DFT results

r2SCAN run on amorphous In-Zn-O with In:Zn = 2:1, O atom (bonded to 3 In and 1 Zn; 3.90 Å from the defect) at an O vacancy holding one H (charge +1; as H on metal; the missing O was bonded to 4 In; nearest metals In at 2.1 Å, In at 2.2 Å, In at 2.4 Å, In at 2.8 Å and Zn at 3.7 Å) (remark: not checked against measurements; a learned potential made the glass; the structure isn't a minimum in HSE06; without the cell's charged background, about 0.2 eV higher per unit of positive charge; with the core hole its sign may differ) finished: initial-state oxygen 1s core-electron binding energy minus its mean value in the film without defects = -0.34 eV, initial-state O 1s core-level shift (CLS) from the same atom's binding energy in the pristine structure = 0.16 eV